Sc2TiB6 (P6/mmm), (10-10) surface, 4.6 Å film | DFT-HSE06 (remark: doubtful: it includes the strain energy of another functional's geometry) | γ_surf 3.13 J m⁻²
InNi2Lu2(100) surface (P4/mbm, tetragonal), film thickness 10.8 Å | DFT-HSE06 | workfunction 3.10 eV
ZnLiCl3 (C2/m, monoclinic), neutral zinc-site vacancy, relative to the pure elements, supercell of 30 atoms | MACE-MPA-0+D3(BJ) (machine-learned potential) | defect formation enthalpy ΔHf 5.12 eV
ZrScPSe (R3m, rhombohedral), neutral selenium-site vacancy, relative to the pure elements, supercell of 52 atoms | DFT-r2SCAN | defect formation enthalpy ΔHf 4.25 eV
SnPb4S4Te (R3m, rhombohedral) | DFT (LDA) | computed smallest direct gap 0.294 eV
CrAgSrTe3(001) surface (P21/m, monoclinic), film thickness 9.4 Å | BEEF-vdW | magnetic moment per atom 0.51 μ_B/atom
HgCd3S3Se(010) surface (Cm, monoclinic), film thickness 8.4 Å | DFT-r2SCAN | ionization energy 6.17 eV
LaInZnTeSe2 (Pm) | DFT-PBEsol | formation energy per atom -0.95 eV/atom